Simulation summary

With r²SCAN, we obtain for an O atom (bonded to 2 In and 1 Ga at 1.89 to 2.22 Å) in a-InGaZnO$_{4}$ (cooling rate 270 K/ps) (non-defective cell, melt-quench realization 6) (remark: such values missed their lab check; a learned potential made the glass; the sign means little, as η is near 1) a ¹⁷O C_Q of 4.37 MHz and an asymmetry parameter η of the electric field gradient tensor of 0.95.